DFT results

DFT (PBEsol) gives monoclinic Ti4N4SO (Cm) (remark: doubtful: it includes the strain energy of another functional's geometry) a formation energy of -1.5 eV/atom.
WC predicts that tetragonal RhAl3 (P4/mmm) has a formation energy of -0.5 eV/atom.
DFT (PBEsol) predicts that orthorhombic In2AlP2Sb (Imm2) has a formation energy of -0.2 eV/atom.
MACE-MPA-0 (machine-learned potential) gives orthorhombic YCoNi4 (Cmmm) a formation energy of -0.3 eV/atom.
DFT (PBEsol) predicts that HfGeSi2O8 (C222) has a formation energy of -2.6 eV/atom.
DFT (PBEsol) predicts that an ultrathin sheet of As2Sb2SeTe5 has a formation energy of 0.0 eV/atom.
r2SCAN meta-GGA predicts that Ag4GeCS6 (Cm) (remark: doubtful: it includes the strain energy of another functional's geometry) has a formation energy of -0.1 eV/atom.
PBE+D3(BJ) gives trigonal Pb3SnGe2P6 (P31m) a formation energy of 0.1 eV/atom.
DFT-LDA predicts that trigonal Al2GaP2As (P3m1) has a formation energy of -0.5 eV/atom.
DFT-LDA gives orthorhombic YInSc4N6 (Cmmm) a formation energy of -1.8 eV/atom.
DFT (PBEsol) predicts that tetragonal Zn2CdF2Br4 (I4/mmm) has a formation energy of -1.3 eV/atom.
DFT (PBEsol) predicts that monoclinic CoAg2Cu (C2/m) has a formation energy of 0.3 eV/atom.
DFT (PBE) predicts that a sheet of TiPtSe3Te has a formation energy of -0.7 eV/atom.
DFT (PBEsol) gives PdCo2S4 (Fd-3m) a formation energy of -0.5 eV/atom.
DFT (PBEsol) gives a sheet of Bi3Sb3Se3Te2S4 a formation energy of -0.3 eV/atom.
vdW-DF2 gives monoclinic Ni3Cl5Br (Cm) (remark: doubtful: it includes the strain energy of another functional's geometry) a formation energy of -0.9 eV/atom.